Calculated properties

Pt2GeSi (Pmn21), (100) surface, 7.3 Å film / rSCAN / E_vac − EF 4.91 eV
TaVC2 (P4/mmm) / DFT (PBEsol) / lowest optical phonon frequency at Γ (imaginary shown as negative) 203.8 cm⁻¹
Al9NbTi2 (C2/m) / DFT (r2SCAN) / density of states within about 0.4 eV of the Fermi energy 0.337 states/eV per atom
ZnCdO2(11-20) slab (P3m1), d_slab = 6.9 Å / PBE+D3(BJ) / calculated direct band gap 0.933 eV
InGaSe2 (C2/m), sheet, 4 layers / RPBE+D3 / E_vac − E_VBM 5.01 eV
Cu2ScN2I (P-6m2) / DFT (PBEsol) / cell volume per atom 14.1 Å^3/atom
PdPtSi2(010) slab (Pmc21), d_slab = 6.1 Å / revPBE / E_vac − EF 4.63 eV
InGaZnO4 (R3m), (11-20) surface, 5.0 Å film / DFT (PBEsol) / E_vac − E_VBM 5.86 eV